DFT results

We ran rev-vdW-DF2 on ZrSiTe in P4/nmm, no. 129 and found that its ρ is 6.31 g/cm^3, its energy above the convex hull of competing phases is -48 meV atom⁻¹ and its N(EF) is 0.15 per eV per atom. Experiment gives it a density of 6.309 g/cm³ (tetragonal, X-ray density from lattice parameters).
We ran DFT-r2SCAN on the In-Bi compound InBi in P4/nmm, no. 129 and found that its phonon-limited resistivity along the most conductive direction at 300 K is 40.64 μΩ-cm.
When the Y-Ni compound YNi2 in I4/mmm, no. 139 (element: Ni) is calculated with DFT-r2SCAN, the average screening-induced shift of the nickel 2p3/2 level is -0.19 eV.
When the palladium aluminum germanide Pd3Al2Ge4 in I4/mcm, no. 140 is calculated with DFT-r2SCAN, the calculated VBM–CBM gap is 0.00 eV.
When Nb5Sb2Te2 in C2/m, no. 12 is calculated with DFT-PBEsol, the average linear CTE at 300 K from full quasi-harmonic PBEsol calculations is 8.8 ×10⁻⁶ K⁻¹, the magnitude ratio of negative to positive mode contributions to the CTE at 300 K (PBEsol) is 0.0 % and the mismatch between the PBEsol mean linear thermal expansion coefficient over 300–1000 K and 8 × 10⁻⁶ K⁻¹ is 0.8 ×10⁻⁶ K⁻¹.
When In2AsSeBr in Cmc21, no. 36 is calculated with a calculation of effective masses (r²SCAN on HSE06's structure, without spin-orbit coupling), the lowest hole effective mass in any crystal direction is 0.32 m_e, the effective hole mass mh* along the direction of largest mass is 13.03 m_e, the separation ΔE between the top valence band and the next lower band at the hole band edge is 0.12 eV, the minimum energy separation to the next conduction band for states near the CBM is 0.64 eV, the smallest energy separation to the next band among states near the valence band maximum is 0.03 eV and the larger of the average electron and hole effective masses in r2SCAN is 0.88 m_e.
When the calcium platinum nitride CaPtN in Amm2, no. 38 is calculated with r²SCAN+rVV10, the net spin moment is 0.00 Bohr magnetons per atom.
We ran DFT-r2SCAN on Ca3Hg4Po in P-3m1, no. 164 and found that its mean atomic volume is 28.6 Å³/atom.